## NaBS2 (R-3c)
r²SCAN results
formation enthalpy: -0.92 eV per atom

## CaFe$_{2}$P$_{2}$ (I4/mmm)
r2SCAN+rVV10 results
formation enthalpy: -0.76 eV per atom

## ordered NaI$_{0.5}$Cl$_{0.5}$ (R$\bar{3}$m)
r²SCAN results
formation enthalpy: -1.75 eV per atom

## sodium fluoride (F$\bar{4}$3m)
r²SCAN results
formation enthalpy: -2.81 eV per atom
experiment: NaF (Fm-3m): formation enthalpy = -573.65 kJ/mol (298.15 K)

## LuTa3O9 (P21/m)
HSEsol results
formation enthalpy: -3.21 eV per atom

## ordered CdSe$_{0.2}$S$_{0.8}$ (Cmc2$_{1}$)
r²SCAN results
formation enthalpy: -0.80 eV per atom

## Be$_{7}$NiAl$_{8}$Si$_{8}$N$_{24}$ (P1)
r²SCAN results
formation enthalpy: -1.36 eV per atom

## KBO2 (R-3c)
r²SCAN results
formation enthalpy: -2.47 eV per atom
experiment: formation enthalpy = -981.6 kJ/mol (298.15 K)

## Ga4GeSb2Te (I-42m)
HSE06+D3 results
formation enthalpy: -0.19 eV per atom

## AgZn2GaS4 (I-4)
r²SCAN results
formation enthalpy: -0.79 eV per atom

## NdRh3B2 (P6/mmm)
r2SCAN+rVV10 results
formation enthalpy: -0.73 eV per atom

## CaMnF$_{6}$ (R$\bar{3}$)
r2SCAN+U results
formation enthalpy: -3.21 eV per atom

## Ca$_{2}$Pt$_{7}$HgP$_{3}$ (I$\bar{4}$m2)
r²SCAN results
formation enthalpy: -0.84 eV per atom

## Y$_{3}$Cu$_{4}$Sn$_{4}$ (Immm)
r2SCAN+rVV10 results
formation enthalpy: -0.59 eV per atom

## Ho$_{2}$Pd$_{3}$Al$_{9}$ (Cmcm)
r²SCAN results
formation enthalpy: -0.72 eV per atom

## Na24Er7ScBr48 (P-1)
r2SCAN+rVV10 results
formation enthalpy: -1.91 eV per atom

## Mg3Au2In (Pmc21)
r²SCAN results
formation enthalpy: -0.47 eV per atom

## La3Bi2Se (P-3m1)
r2SCAN+rVV10 results
formation enthalpy: -1.61 eV per atom

## cubic perovskite barium titanate, nonmagnetic calculation
r²SCAN results
formation enthalpy: -3.40 eV per atom
experiment: BaTiO3 (P4mm): formation enthalpy = -1659.8 kJ/mol, or -3.4405 eV/atom (298 K)

## MoTe$_{6}$O$_{6}$F$_{30}$ (P$\bar{1}$)
r2SCAN+rVV10 results
formation enthalpy: -2.09 eV per atom

## CaPb$_{15}$Te$_{16}$ (Im$\bar{3}$m)
HSEsol results
formation enthalpy: -0.53 eV per atom

## MoMn16Rh15Si16 (Cm)
r²SCAN results
formation enthalpy: -0.67 eV per atom

## Ho$_{3}$NiSi$_{2}$ (Pnma)
r²SCAN results
formation enthalpy: -0.82 eV per atom

## CuNb$_{2}$Te$_{4}$ (Pm)
r2SCAN+rVV10 results
formation enthalpy: -0.45 eV per atom

## CuHg$_{2}$AlS$_{4}$ (I$\bar{4}$2m)
HSE results
formation enthalpy: -0.60 eV per atom

## TiTaN (P3m1)
r²SCAN results
formation enthalpy: -1.27 eV per atom

## TcIn$_{32}$As$_{7}$P$_{24}$ (P1)
r2SCAN+rVV10 results
formation enthalpy: -0.28 eV per atom

## Sr$_{2}$CrO$_{4}$ (I4/mmm)
r2SCAN+U results
formation enthalpy: -2.80 eV per atom

## Si$_{3}$As$_{4}$ (P$\bar{4}$3m), nonmagnetic calculation
r²SCAN results
formation enthalpy: -0.05 eV per atom

## MgTi$_{5}$N$_{6}$ (C2/m)
r²SCAN results
formation enthalpy: -1.83 eV per atom

## CuPS (Pnma)
r²SCAN results
formation enthalpy: -0.30 eV per atom

## Cr$_{2}$Mn$_{3}$Ga (P$\bar{3}$m1)
r²SCAN results
formation enthalpy: -0.09 eV per atom